First-principles data

At the r2SCANh level, CuZn26O27 (I4/mmm) (remark: the magnetic order is undecided) shows a maximum local magnetic moment of 0.72 Bohr magnetons and a saturation magnetization of 0.02 T.

At the r2SCAN meta-GGA level, MnAs2O6 (P63/mcm) shows a maximum local magnetic moment of 4.32 Bohr magnetons, a saturation magnetization of 0.00 T and a ferromagnetic stabilization energy relative to the lowest competing magnetic order of -5 meV per magnetic atom.

According to r2SCAN+D4, AgTa2F12 (P-1) (remark: the magnetic order is undecided) has a maximum local magnetic moment of 0.62 Bohr magnetons, a saturation magnetization of 0.05 T and a ferromagnetic stabilization energy relative to the lowest competing magnetic order of 0.0 meV per magnetic atom.

At the r2SCAN meta-GGA level, PaCo4Sn (R3m) shows a maximum local magnetic moment of 1.70 Bohr magnetons, a saturation magnetization of 0.65 T and a magnitude of the spin polarization at the Fermi level of 91 %.